DFT results

Q: What does r2SCAN give for La₂PdCuGe₂ in P-6m2, No. 187?
A: The a-axis length is 4.313 angstrom, the cell length c is 8.452 angstrom, the density is 7.234 g/cc, the ⟨dNN⟩ is 2.747 angstrom, the shortest Pd–neighbor distance in the first coordination shell is 2.490 angstrom and the d_max from Pd to its first coordination shell is 2.490 angstrom.

Task: estimate the r2SCAN result for In₅AlAs₃Bi₃ in P3m1, No. 156.
Answer: a-axis length 4.498 angstrom, cell length c 22.10 angstrom, density 6.228 g/cc, ⟨dNN⟩ 2.674 angstrom, shortest In–neighbor distance in the first coordination shell 2.642 angstrom and d_max from In to its first coordination shell 2.918 angstrom

Task: estimate the r2SCAN result for HfZrTi₂N₄ in Pmmm, No. 47.
Answer: a-axis length 3.128 angstrom, b 4.413 angstrom, cell length c 6.259 angstrom, density 8.101 g/cc and ⟨dNN⟩ 2.194 angstrom

Q: What does r2SCAN give for Rh₂CdZn₃ in Cmmm, No. 65?
A: The a-axis length is 4.065 angstrom, the b is 12.11 angstrom, the cell length c is 3.520 angstrom, the density is 9.860 g/cc and the ⟨dNN⟩ is 2.622 angstrom.

Task: estimate the r2SCAN result for Ga₂AlBN₄ in P-42m, No. 111 (-0.75% biaxial strain in the (001) plane).
Answer: a-axis length 4.221 angstrom, cell length c 4.283 angstrom, density 5.077 g/cc, ⟨dNN⟩ 1.742 angstrom, shortest B–neighbor distance in the first coordination shell 1.641 angstrom and d_max from B to its first coordination shell 1.641 angstrom

Q: What does r²SCAN+D3(BJ) give for AgHSe in Aem2, No. 39?
A: The a-axis length is 6.771 angstrom, the b is 5.950 angstrom, the cell length c is 5.959 angstrom, the density is 5.197 g/cc, the ⟨dNN⟩ is 1.818 angstrom and the shortest H–neighbor distance in the first coordination shell is 1.471 angstrom.

Task: estimate the r²SCAN+rVV10 result for GeSc₂Te₄ in R-3m, No. 166 (+1.5% biaxial strain in the (0001) plane).
Answer: a-axis length 4.213 angstrom, cell length c 40.52 angstrom, density 5.381 g/cc, ⟨dNN⟩ 2.902 angstrom, shortest Te–neighbor distance in the first coordination shell 2.844 angstrom and d_max from Te to its first coordination shell 3.083 angstrom

Task: estimate the r2SCAN result for TaPt in P4/mmm.
Answer: a-axis length 2.803 angstrom, cell length c 4.103 angstrom, density 19.37 g/cc and ⟨dNN⟩ 2.803 angstrom

Task: estimate the r2SCAN result for SrGaSi in P-6m2, No. 187.
Answer: a-axis length 4.179 angstrom, cell length c 4.735 angstrom, density 4.300 g/cc and ⟨dNN⟩ 2.735 angstrom

Task: estimate the HSE06 result for InGa₃As₄ in Pmm2, No. 25.
Answer: a-axis length 4.087 angstrom, b 8.195 angstrom, cell length c 5.789 angstrom, density 5.341 g/cc, ⟨dNN⟩ 2.482 angstrom and shortest As–neighbor distance in the first coordination shell 2.453 angstrom

Task: estimate the r2SCAN result for GeSiO₄ in Cmmm, No. 65 (+1.6% biaxial strain in the (010) plane).
Answer: a-axis length 6.144 angstrom, b 6.087 angstrom, cell length c 2.820 angstrom, density 5.187 g/cc, ⟨dNN⟩ 1.826 angstrom and shortest Si–neighbor distance in the first coordination shell 1.808 angstrom

Q: What does r2SCAN give for AlB₄N₃P₂ in R3m, No. 160?
A: The a-axis length is 2.961 angstrom, the cell length c is 36.08 angstrom, the density is 3.167 g/cc, the ⟨dNN⟩ is 1.720 angstrom, the shortest B–neighbor distance in the first coordination shell is 1.533 angstrom and the d_max from B to its first coordination shell is 1.952 angstrom.